Simulation summary

We ran hybrid DFT (HSE06) on an added As atom (bonded to 2 O at 1.77 Å and 1 Si at 2.45 Å; 1.5 Å into the amorphous SiO2 from the interface) at a Si dangling bond (backed by two O and one Si) with As in place of the Si (charge 0; 1.5 Å into the amorphous SiO2 from the interface) in a stack of Si(110) with an overlayer of SiO2 (remark: one small model of the interface) and found that its ground-state intrinsic atomic orbital (IAO) charge on the arsenic atom is 0.94 e.

We ran hybrid DFT (HSE06) on an As atom (bonded to 2 Ga at 2.44 to 2.47 Å and 1 In at 2.63 Å; 1.6 Å from the defect's centre; 0.6 Å into the In0.5Ga0.5As from the interface) at an As dangling bond (backed by two Ga and one In) with added F (charge -2; 1.7 Å into the In0.5Ga0.5As from the interface) in a stack of Al2O3 on (110) In0.5Ga0.5As (remark: one small model of the interface; the alloy is an ordered stand-in; the passivant doesn't stay bonded at the defect; the defect has rebonded away from its first site) and found that its ground-state intrinsic atomic orbital (IAO) charge on the arsenic atom is -0.25 e.